Computed values

single Mo adatom on the Cu_0.75Mn_0.25 top layer of Cu(111) by transition-state theory on RPBE with PBEsol's prefactor (remark: not checked against measurements; functionals disagree on its spin; the added element's arrangement is assumed; the prefactor is assumed, and may be tenfold off) → per-path rate constant for adatom exchange with a surface atom at 25 °C 2.7e-06 s⁻¹, per-path rate constant for adatom exchange with a surface atom at 100 °C 0.012 s⁻¹, per-path rate constant for adatom exchange with a surface atom at 250 °C 170 s⁻¹, per-path rate constant for adatom exchange with a surface atom at 400 °C 35000 s⁻¹
isolated Cr adatom on W(100) by transition-state theory on RPBE with r2SCAN+rVV10's prefactor (remark: the same calculation in r2SCAN+rVV10 missed its lab check on barriers; functionals disagree on its spin; the prefactor is assumed, and may be tenfold off) → per-path rate constant for adatom exchange with a surface atom at 25 °C 2e-17 s⁻¹, per-path rate constant for adatom exchange with a surface atom at 100 °C 1.6e-11 s⁻¹, per-path rate constant for adatom exchange with a surface atom at 250 °C 8.7e-05 s⁻¹, per-path rate constant for adatom exchange with a surface atom at 400 °C 0.47 s⁻¹
isolated Ir adatom on Pt(100) by transition-state theory on RPBE with r2SCAN+rVV10's prefactor (remark: the same calculation in r2SCAN+rVV10 missed its lab check on barriers; functionals disagree on its spin; the prefactor is assumed, and may be tenfold off; only a scale, as the barrier is under 3 kT) → per-path rate constant for adatom exchange with a surface atom at 400 °C 1.8e+11 s⁻¹
a single Co adatom on Al(111) with Ta in a quarter of its top layer by transition-state theory on PBEsol with r2SCAN+rVV10's prefactor (remark: not checked against measurements; a lower route may have been missed; a lower site may have been missed; the adatom is metastable, as it's lower once it enters or rearranges the surface; functionals disagree on its spin; the added element's arrangement is assumed; the prefactor is assumed, and may be tenfold off) → per-path rate constant for adatom exchange with a surface atom at 25 °C 0.61 s⁻¹, per-path rate constant for adatom exchange with a surface atom at 100 °C 190 s⁻¹, per-path rate constant for adatom exchange with a surface atom at 250 °C 140000 s⁻¹, per-path rate constant for adatom exchange with a surface atom at 400 °C 5.2e+06 s⁻¹
a single Si adatom on Nb(100) by transition-state theory on r2SCAN+rVV10 (remark: this method missed its lab check on barriers; the prefactor is assumed, and may be tenfold off) → per-path rate constant for adatom exchange with a surface atom at 25 °C 9.3e-22 s⁻¹, per-path rate constant for adatom exchange with a surface atom at 100 °C 6.1e-15 s⁻¹, per-path rate constant for adatom exchange with a surface atom at 250 °C 3.7e-07 s⁻¹, per-path rate constant for adatom exchange with a surface atom at 400 °C 0.0075 s⁻¹
a single Cu adatom on two layers of pseudomorphic Co on Rh(111) by transition-state theory on r2SCAN+rVV10 with PBEsol's prefactor (remark: not checked against measurements; the search for paths was incomplete; a lower site may have been missed; the adatom is metastable, as it's lower once it enters or rearranges the surface; the added element's arrangement is assumed; the prefactor is assumed, and may be tenfold off) → per-path rate constant for adatom exchange with a surface atom at 25 °C 210000 s⁻¹, per-path rate constant for adatom exchange with a surface atom at 100 °C 5.5e+06 s⁻¹, per-path rate constant for adatom exchange with a surface atom at 250 °C 2.3e+08 s⁻¹, per-path rate constant for adatom exchange with a surface atom at 400 °C 1.8e+09 s⁻¹
single Co adatom on a pseudomorphic Co overlayer one atomic layer thick on Ru(0001) by transition-state theory on PBEsol (remark: not checked against measurements; it's partly embedded in the top layer; the added element's arrangement is assumed; the prefactor is assumed, and may be tenfold off) → per-path rate constant for adatom exchange with a surface atom at 25 °C 420000 s⁻¹, per-path rate constant for adatom exchange with a surface atom at 100 °C 1.1e+07 s⁻¹, per-path rate constant for adatom exchange with a surface atom at 250 °C 4.5e+08 s⁻¹, per-path rate constant for adatom exchange with a surface atom at 400 °C 3.5e+09 s⁻¹
a single Si adatom on Zr(0001) by transition-state theory on RPBE with PBEsol's prefactor (remark: the same calculation in r2SCAN+rVV10 missed its lab check on barriers; probably depends on the cell's size; the program warned about an electronic state; the slab's magnetism may be an artefact; the prefactor is assumed, and may be tenfold off) → per-path rate constant for adatom exchange with a surface atom at 25 °C 11 s⁻¹, per-path rate constant for adatom exchange with a surface atom at 100 °C 2500 s⁻¹, per-path rate constant for adatom exchange with a surface atom at 250 °C 1.2e+06 s⁻¹, per-path rate constant for adatom exchange with a surface atom at 400 °C 3.9e+07 s⁻¹
single W adatom on the Ta_0.75Cr_0.25 top layer of Ta(110) by transition-state theory on PBEsol (remark: not checked against measurements; the added element's arrangement is assumed; the prefactor is assumed, and may be tenfold off) → per-path rate constant for adatom exchange with a surface atom at 25 °C 34 s⁻¹, per-path rate constant for adatom exchange with a surface atom at 100 °C 5000 s⁻¹, per-path rate constant for adatom exchange with a surface atom at 250 °C 1.5e+06 s⁻¹, per-path rate constant for adatom exchange with a surface atom at 400 °C 3.5e+07 s⁻¹